According to r2SCAN meta-GGA, tetragonal Rh-Ag compound Rh$_{3}$Ag (P4/mmm, No. 123) has a Debye temperature from elastic constants of 388.3 K.